Calculated properties

## RbScSe$_{2}$ in R$\bar{3}$m
r2SCAN+rVV10 results
incompressibility: 46 GPa

## La$_{6}$Rh$_{3}$Pd in P2$_{1}$/m
r2SCAN+rVV10 results
incompressibility: 49 GPa

## Tb$_{2}$Pt$_{2}$Pb in P4/mbm
r2SCAN meta-GGA results
incompressibility: 105 GPa

## HoBi in Fm-3m
r2SCAN meta-GGA results
incompressibility: 60 GPa

## Mg$_{4}$CdSe$_{5}$ in P3m1
r2SCAN+rVV10 results
incompressibility: 51 GPa

## CrSnAsO$_{6}$ in P4$_{2}$nm
r2SCAN+U results
incompressibility: 227 GPa

## alpha-quartz GeO2 in P3221
r2SCAN meta-GGA results
incompressibility: 41 GPa
experiment: bulk modulus 39.1 GPa (quartz structure, isothermal, neutron diffraction compression)

## CdSb$_{2}$O$_{6}$ in P$\bar{3}$1m
r2SCAN meta-GGA results
incompressibility: 128 GPa

## SrB4S7 in Pmn21
r2SCAN meta-GGA results
incompressibility: 71 GPa

## Y$_{2}$ZrN in Immm
r2SCAN meta-GGA results
incompressibility: 81 GPa

## CuAl$_{5}$ in P4/mmm
DFT-LDA results
incompressibility: 98 GPa

## ThCu$_{3}$ in P6$_{3}$/mmc
r2SCAN meta-GGA results
incompressibility: 108 GPa

## Cs$_{2}$Cd$_{3}$Te$_{4}$ in Ibam
DFT (PBEsol) results
incompressibility: 18 GPa

## Pt$_{4}$Cu$_{3}$Si in I4/mmm
r2SCAN meta-GGA results
incompressibility: 221 GPa

## Li2TeCl6 in P-31m
r2SCAN+rVV10 results
incompressibility: 32 GPa

## TiFe$_{2}$Al$_{5}$ in I4/mmm
r2SCAN meta-GGA results
incompressibility: 124 GPa